Computed values

DD-RSH-CAM gives CsKIn2I4 in P2/m a calculated largest gap near E_F of 3.842 eV and a calculated HOMO-LUMO gap of 3.842 eV.